First-principles data

Crystal  Symmetry  System  Theory  Remark  Result
gas-phase ion-pair formation e⁻ + Ga(SiMe3)Cl2 → Ga(SiMe3)Cl⁺ (rearranged) + Cl⁻ + e⁻  -  -  B2GP-PLYP-D3(BJ)//ωB97X-D3(BJ)  not checked against measurements  0 K thermochemical threshold energy 6.18 eV
seventh transition state in the aqueous cleavage of the Si-N bond of Si(NH2)3-NHSi(NH2)3 (a cluster model of silicon nitride) by HF with H3O⁺  -  3 further explicit waters, etchant at 1 mol/L, its parts already together, associative path; at this point: H transfer  ωB97M-V/SMD//B3LYP-D4  -  WBI of the Si–N bond to the leaving group 0.47; central Si atomic charge (IAO) 1.78 e; IAO-derived partial atomic charge on the N being displaced -0.95 e
reactant complex of the gas-phase reaction HfCpCl3 + SiH3NHSiH3 → Hf(N(SiH3)2)CpCl2 + HCl  -  singlet; second reactant: a molecular model of an imide bridge; surface modeled: silicon nitride  ωB97X-D3(BJ)  -  length of the Hf–Cl bond that is cleaved in the reaction 2.44 Å; Mayer bond index of the Hf-Cl bond that the reaction cleaves 0.93; length of the H–N bond that is cleaved in the reaction 1.02 Å; Mayer bond index of the H-N bond that the reaction cleaves 0.88; Hf–N separation for the bond created by the reaction 2.38 Å; Hf-N MBO (bond formed on reaction) 0.39
gaseous Hf(OSiH2OSiH2OH)(CH3)2Cp  -  -  ωB97X-D3(BJ)  -  dipole moment μ 2.72 D
clean (110)-oriented NiAl surface  -  O atom (bonded to H and O, and to Al of the surface) of intact adsorbed H2O2, at a coverage of 1.08/nm²  PBEsol ΔSCF on r2SCAN+rVV10 geometries  not checked against measurements; at best metastable, as a reacted form is lower  O 1s core-level shift relative to O bonded to H and O in gas-phase H2O2 (adsorbate-free surface's work function added) -2.86 eV
Nb2B3  Cmcm  r²SCAN meta-GGA geometry, axes labelled b, a, c from longest to shortest  r2SCAN + SOC  -  ⟨vF⟩ 6.99 ×10⁵ m/s
beta-molybdenum disilicide  -  Al interstitial, using elemental reference phases for the atomic chemical potentials  rev-vdW-DF2 with HSE06 band edges  an unsure finite-size correction; a lower state may be missing; the guest may have taken a host atom's site; not checked against measurements  energy of defect formation with the Fermi level at the gap centre 6.88 eV; equilibrium charge state for a mid-gap Fermi level 1 e
InGaZnO4 (R3m) with La on 25% of the In sites (3.1×10²¹ cm⁻³)  -  crystal with Ga and Zn in separate layers, periodic array of neutral dopants, at the undoped r2SCAN lattice, no spin-orbit coupling  LAK on r2SCAN geometries  the same calculation in HSE06 missed its lab check  theoretical bandgap shift upon doping, measured between the host-like band edges 0.333 eV
non-crystalline Al2O3 layer over a non-crystalline Si3N4 underlayer  -  Si atom (bonded to 3 N at 1.67 to 1.73 Å and 1 O at 1.77 Å; at the interface) in a stack  PBEsol ΔSCF on HSE06 geometries  atoms' shifts narrowly missed their lab check; one small model of the interface; the frozen core made Si's shifts 12% too large in test molecules  Si 2p binding energy shift relative to the average inside the amorphous Si3N4 0.92 eV; initial-state shift ΔEB of the Si 2p level relative to its mean in the interior of the amorphous Si3N4 0.73 eV; final-state contribution to the Si 2p core-level shift relative to the mean line inside the amorphous Si3N4 0.19 eV
Cl in place of one Rh atom 3.3 Å below the Si-terminated MnP-type RhSi(011) surface  -  axes b < a < c, Cl relaxes off the site  rev-vdW-DF2  a whole plane shifted sideways, so it may depend on the slab's size  vertical offset of Cl above the highest atoms of the clean substrate -3.37 Å; Δr(Cl) relative to the lattice site 0.86 Å; Cl–Rh nearest-neighbour distance 2.31 Å; Cl–Si nearest-neighbour distance 2.38 Å; Cl Bader charge -0.69 e; max. host atom displacement 0.75 Å
I41/amd TiO2 (anatase) as a freestanding (101) slab 4 cation layers thick  -  biaxial strain ε = -2%, bare surfaces  r2SCAN+rVV10  not checked against measurements  CN_eff (cation layer 1 from the surface, two-face average) 5.1; CN_eff (cation layer 2 from the surface, two-face average) 5.9
amorphous oxide with a metal composition of In:Ga:Zn = 10:1:1  -  In atom (bonded to 6 O; 3.60 Å from the defect) at an O vacancy holding one H (charge -1; as H on metal; the missing O was bonded to 2 In and 1 Ga; nearest metals Ga at 2.0 Å, In at 2.7 Å, In at 3.0 Å, In at 3.1 Å and In at 3.4 Å)  LAK on r2SCAN geometries  such values missed their lab check, which had only other elements; a learned potential made the glass; it may ionize in a larger cell; metals trap two of the electrons, and in HSE06 such forms are almost never as stable as charge +1; includes a lasting rearrangement of the glass  C_Q(¹¹⁵In) -205 MHz
subsurface oxygen occupying an interstitial position in Al-terminated Al3Ta(110)  -  1.4 O atoms/nm², lowest-energy site within 2.15 Å below the surface  rev-vdW-DF2  -  max. host atom displacement 0.18 Å; host strain energy E_strain 0.57 eV
zinc(II) oxide  -  H interstitial paired with Na incorporated on the Zn sublattice, defect charge 0, Cs point symmetry  r2SCAN  -  bond length r(H–O) in the defect centre 0.974 Å; H...O separation between the hydrogen of the defect and the closest acceptor it points towards 2.169 Å; total spin magnetic moment 0 Bohr magnetons
vacancy-compensated Ga-doped Pca2₁ ZrO2, Ga on 6.25% of cation sites and vacancies on 1.56% of O sites  -  (001) film, +1% biaxial strain, Zr30Ga2O63 SQS cell, single domain, axis 1 = long axis, axis 3 ∥ P (fluorite reference)  r2SCAN+rVV10  not checked against measurements  d33,f along the film normal -4.33 pm/V
an isolated pair of neutral Y and Pd atoms  -  lowest electronic state found, head-on collision, by centre-of-mass energy  scalar-relativistic Hartree-Fock  not checked against measurements  minimum approach distance at an energy of 1 eV 1.961 Å; minimum approach distance at an energy of 3 eV 1.824 Å; minimum approach distance at an energy of 10 eV 1.616 Å; minimum approach distance at an energy of 30 eV 1.394 Å; minimum approach distance at an energy of 100 eV 1.136 Å; minimum approach distance at an energy of 300 eV 0.912 Å